We ran r²SCAN+rVV10 on (1,3-cyclohexadiene)(p-cymene)ruthenium adsorbed on a full inhibitor layer of aniline (bound by aniline → C6H6N* + ½ H2; 1.9 per nm²), less one molecule per cell, on bare ruthenium(0001) (1.57 nm² periodic slab model) (remark: crowded by its periodic images) and found that its nearest-neighbor distance from the molecule's C to surface Ru is 2.15 Å, its smallest adsorbate–substrate Ru–Ru separation is 2.24 Å, its elevation of the precursor's Ru above the highest non-hydrogen atom of the undisturbed layer is -0.3 Å and its adsorbate net charge from Bader analysis is -0.66 e.